Computed values

With r2SCAN+U, we obtain for CaMg14CoO16 in Pmmm an atomic volume of 9.7 Å³/atom. With r²SCAN, we obtain for SrIr$_{2}$ in Fd$\bar{3}$m, cubic an atomic volume of 19.0 Å³/atom. Calculations on Tl$_{2}$VO$_{4}$(AsO$_{4}$) in Amm2, orthorhombic with r2SCAN+rVV10 yield an atomic volume of 14.0 Å³/atom. With r2SCAN+rVV10, we obtain for K2Zn13Te14 in Cmm2 an atomic volume of 29.1 Å³/atom. With r2SCAN+rVV10, we obtain for ordered BeSn$_{0.5}$Ge$_{0.5}$P$_{2}$ in I$\bar{4}$, tetragonal an atomic volume of 18.5 Å³/atom. Calculations on BiSb$_{3}$S$_{6}$ in Pmc2$_{1}$, orthorhombic with r2SCAN+rVV10 yield an atomic volume of 24.7 Å³/atom. Calculations on BAs$_{3}$N in P1, triclinic with r²SCAN yield an atomic volume of 22.7 Å³/atom. With r²SCAN, we obtain for CsCo$_{24}$Ge$_{26}$ in Pm, monoclinic an atomic volume of 15.6 Å³/atom. With r²SCAN, we obtain for LiPt$_{3}$ in Cmmm, orthorhombic an atomic volume of 14.4 Å³/atom. With HSE06, we obtain for Sc$_{23}$Ga$_{7}$Sn$_{2}$O$_{48}$ in P1, triclinic an atomic volume of 11.6 Å³/atom. Calculations on Dy6Ge2SiS14 in P3 with r²SCAN yield an atomic volume of 21.0 Å³/atom. Calculations on Ir$_{2}$TiAl in I4/mmm, tetragonal with r²SCAN yield an atomic volume of 14.3 Å³/atom. With r2SCAN+D4, we obtain for Ti$_{2}$Nb$_{4}$N$_{3}$Cl$_{5}$F in Cm, monoclinic an atomic volume of 16.2 Å³/atom. With r²SCAN, we obtain for Lu$_{5}$TaN$_{6}$ in C2/m, monoclinic an atomic volume of 12.6 Å³/atom. With r²SCAN, we obtain for Sr2ZnTiO5 in Ima2 an atomic volume of 13.5 Å³/atom. With r²SCAN, we obtain for GdCu$_{11}$(PO$_{4}$)$_{4}$ in Pm, monoclinic an atomic volume of 12.6 Å³/atom.